Simulation summary

When an O vacancy with added NH near the a-Al$_{2}$O$_{3}$/a-InGaZnO$_{4}$ interface (6.4 Å into the amorphous InGaZnO4 from interface 1) is calculated with HSE06 (remark: one site in one model; the defect moves or rebonds away from this site; a lower structure may be missing; the passivant doesn't stay bonded at the defect; includes a wider rearrangement of the stack; not checked against measurements), the ΔE of passivation exchanging atoms with molecular N$_{2}$ and H$_{2}$ (negative means exothermic), E$_{F}$ = midgap of amorphous InGaZnO$_{4}$ is 0.60 eV and the E$_{pass}$ for NH$_{3}$ passivation with H$_{2}$ evolution, negative if exothermic, E$_{F}$ = midgap of amorphous InGaZnO$_{4}$ is 1.71 eV.